First-principles data

Compound & Space group & System & Method & Remark & Highest zone-center phonon [cm⁻¹] & experiment \\
\hline
GeO5Sr3 & P-43m, no. 215 & - & PBEsol & without LO-TO splitting & 739 & - \\
AgCaSn3 & I4mm, no. 107 & - & HSE06 & without LO-TO splitting & 183 & - \\
3R graphite (carbon) & - & at p = 4.5 GPa & LDA & doubtful: the k-mesh, or the interpolation on it, may be too coarse; without LO-TO splitting & 1646 & C (diamond, Fd-3m) at ambient pressure: highest zone-centre phonon 1331 cm⁻¹ (Raman) \\
TeSe3O12 & P2 & - & PBEsol & without LO-TO splitting & 733 & - \\
GeO4Rh & Cmmm, no. 65 & [010] axis strained uniaxially by -1% & MACE-MPA-0 (machine-learned potential) & without LO-TO splitting & 698 & - \\
Ga2YZn & P4/mmm, no. 123 & - & PBEsol & without LO-TO splitting & 217 & - \\
Cd3Zn2Se4Te & Cm & at 6 GPa & HSE06 & without LO-TO splitting & 249 & - \\
Au4Ba2CdMgZn4 & C2/m, no. 12 & using the Ba2MgInAu4Zn4 cell parameters & r2SCAN & without LO-TO splitting & 218 & - \\